Computed values

Calculations on AsCu₃Se₄ (P4̄3m) with PET-OMat-S (machine-learned potential) (remark: metallic, and in good metals electrons carry most of the heat; the lattice part leaves out scattering by electrons, so may be too high) yield an electronic part of the thermal conductivity (WF law, r2SCAN, 300 K) of 16.00 W/m-K, a lowest ω_opt(Γ) (< 0 if imaginary) of 52.67 cm⁻¹, an average κL at room temperature of 3.107 W/m-K and a κl,avg (300 K, no isotope scattering) of 3.126 W/m-K. In experiments on AsCu3Se4 (I-42m), the thermal conductivity is 1.9 W/(m K) (300 K).